Simulation summary

Al₃Nb (I4/mmm, #139), D0₂₂, compression along [100] with every stress except the axial one relaxed by RPBE (remark: past the first instability in r2SCAN) -> true compressive stress (at 12% compressive strain) 20.8 GPa, true compressive stress (at 12.5% compressive strain) 20.6 GPa, true compressive stress (at 13% compressive strain) 19.8 GPa, true compressive stress (at 14% compressive strain) 16.2 GPa
TaAl3 (I4/mmm), D022 structure, in compression along [110], other stresses relaxed by r2SCAN meta-GGA -> true compressive stress (at 12% compressive strain) 65.8 GPa
ZnO (P6₃mc, #186), hexagonal wurtzite, compressive loading parallel to [0001], cell otherwise free to deform by DFT (PBEsol) -> true compressive stress (at 0.8% compressive strain) 1.09 GPa, true compressive stress (at 2% compressive strain) 2.68 GPa, true compressive stress (at 4% compressive strain) 4.92 GPa, true compressive stress (at 6% compressive strain) 6.61 GPa, true compressive stress (at 8% compressive strain) 7.57 GPa, true compressive stress (at 9.2% compressive strain) 7.73 GPa
SiC (F4̄3m, #216), compression ∥ [111], all other σ_ij = 0 by RPBE -> true compressive stress (at 0.8% compressive strain) 4.15 GPa, true compressive stress (at 2% compressive strain) 10.6 GPa, true compressive stress (at 4% compressive strain) 21.9 GPa, true compressive stress (at 6% compressive strain) 33.7 GPa, true compressive stress (at 8% compressive strain) 45.9 GPa, true compressive stress (at 10% compressive strain) 58.4 GPa
NbN (Fm3̄m, #225), compression ∥ [110], all other σ_ij = 0 by r2SCAN meta-GGA (remark: in r2SCAN the structure is unstable, or nearly so, even before it's strained) -> true compressive stress (at 7% compressive strain) 12.5 GPa, true compressive stress (at 8% compressive strain) 10.5 GPa